O interstitial in amorphous InGaZnO4, site of a peroxide dumbbell at defect charge 0, one O lying 1.88 Å from Ga and 2.07 Å from Zn, its partner 2.00 and 2.22 Å from two Zn atoms by r2SCAN (remark: a learned potential made the glass; not checked against measurements, and a related check on crystals missed; a single hole may be bound too weakly; one site in one model; includes a lasting rearrangement of the glass) → transition level below conduction band (-1/-2) 1.07 eV, transition level above valence band (-1/-2) 0.37 eV
EtOH adsorbed on Si(111), with one H on each top Si atom, coverage 0.87 per nm², intact by RPA@PBEsol//r2SCAN+rVV10 (remark: not checked against measurements) → adsorption energy (negative if bound) -0.14 eV
carbon-bridged OSG (SiCOH) with bridging CH2:O = 1:3 (model Si32C16O48H32), reaction Si-C + NH3 → Si-NH2 + H-C of one molecule with one Si-C bond, transition-state geometry for breaking one typical 1.87 Å bond joining the target Si (neighbors: 2 O, 2 C) to the leaving C (neighbors: 2 H, 2 Si, angles to this bond 109°, 110° and 111°) by r2SCAN+rVV10 (remark: the glass is a bond-switching model) → Bader charge of the attacked Si 3.04 e, Bader charge of the leaving C -1.20 e, Bader charge of the molecule's N -1.48 e, Bader charge of the transferred H 0.44 e
surface decomposition of CH2CHCHCH2* to CH2CHCHCH* + H* on the Si termination of TiSi2(111) in the C54 phase by r2SCAN+rVV10//rev-vdW-DF2 (remark: the same calculation in rev-vdW-DF2 missed its lab check) → activation barrier from the adsorbed reactant 1.07 eV, energy of the transition state relative to the gas-phase reactant -0.28 eV
polar orthorhombic (Pca21) Hf0.5Zr0.5O2 with Al on 6.25% of the cation sites and compensating vacancies on 1.56% of the O sites, (001) film, +1% biaxial strain, one Hf15Zr15Al2O63 SQS by PBEsol (remark: not checked against measurements) → calculated band gap (counting any defect levels) 3.55 eV
α-cristobalite SiO2(101) with 4.9 Q³ silanols/nm², O atom (in C2H8HfInO3; bonded to Hf and In; accepting an H bond from O) of the adsorbed product of the step Hf-O-H* + InMe3 → Hf-O-InMe2* + CH4 (earlier: HfCl4 binds at O-H and loses Cl as HCl, then H2O replaces the grafted group's Cl with OH, releasing HCl (three times)), surface concentration Γ = 0.61 nm⁻² by PBEsol ΔSCF on r2SCAN+rVV10 geometries (remark: its lab check passed, but had no case like this; the product may have lower forms) → core-level O 1s binding energy (from the vacuum level of the adsorbate-free surface, calibrated to one measured line) 535.68 eV, core-level O 1s binding-energy shift (relative to the substrate's own line) -2.26 eV
amorphous phase of In-Ga-Zn-O with 1:1:4 cation stoichiometry, O atom (neighbours Zn at 1.89 Å (which has 3 O), Zn at 1.99 Å (4 O), In at 2.22 Å (4 O), In at 2.35 Å (6 O); 2.11 Å from the defect) at an O vacancy holding one H (charge 0; as H on metal; the missing O was bonded to 2 In and 2 Zn; nearest metals In at 1.9 Å, In at 2.2 Å, Zn at 2.3 Å, Zn at 2.5 Å and In at 3.5 Å) by HSE06 on r2SCAN geometries (remark: a learned potential made the glass; it may ionize in a larger cell; this form is never the stable one in HSE06) → net s spin on the atom (in its PAW sphere) 0.005 electrons, net p spin on the atom (in its PAW sphere) 0.060 electrons
cleavage of iodine from surface-bound MoI3, with MoI2 and I both staying adsorbed, on Mo3Si(110) terminated by silicon by harmonic transition-state theory on rev-vdW-DF2 (remark: this method missed its lab check on barriers) → log10 of the forward rate constant in s⁻¹ (200 °C) 9.5, log10 of the forward rate constant in s⁻¹ (300 °C) 9.9, log10 of the forward rate constant in s⁻¹ (400 °C) 10.3, log10 of the backward rate constant in s⁻¹ (300 °C, per site at unit coverages) 11.0
3C-SiC in F-43m, C-site B, 3C stacking, S = 1 center with charge +1, roughly C_3v-symmetric by HSE06 (remark: such values missed their lab check; the ground state is unsure; not corrected for spin contamination) → zero-field splitting D (spin-spin part only) 3476 MHz, size of the zero-field splitting E (spin-spin part only) 0.00 MHz
the gas-phase ion-pair formation e⁻ + SiHF2Cl → SiHF2⁺ + Cl⁻ + e⁻ by B2GP-PLYP-D3(BJ)//ωB97X-D3(BJ) (remark: not checked against measurements) → thermochemical threshold energy at 0 K 9.78 eV
elementary step *SiHI → *SiH + *I on tetragonal-phase MoSi2(110) with mixed Mo/Si termination by RPBE//rev-vdW-DF2 (remark: not checked against measurements) → reaction energy (each species adsorbed separately) -0.55 eV
one Cl-for-Si substitution 4.6 Å deep in NiSi2(111) with Si termination by r2SCAN+rVV10 on rescaled rev-vdW-DF2 geometries (remark: the same calculation in rev-vdW-DF2 missed its lab check on pure metals) → substitution energy (Cl taken from gaseous HCl minus ½ H2, Si returned to solid Si) 3.49 eV